Compound	Space group	Functional	Volume [Å³ per atom]
RbAgAsCl6	C2	optB88-vdW	30.0